We ran PBEsol on rescaled r2SCAN geometries on the V_N–I complex in TaN (P-62m) (remark: not checked against measurements; the small cell strains the interstitial, raising its energy; the small cell strains the trapped impurity, raising its energy) and found that its base-10 logarithm of the number of vacancies per host atom needed to bind half of the iodine atoms at 100 °C is -44.5, its base-10 logarithm of the number of vacancies per host atom needed to bind half of the iodine atoms at 400 °C is -24.6 and its base-10 logarithm of the number of vacancies per host atom needed to bind half of the iodine atoms at 800 °C is -15.3.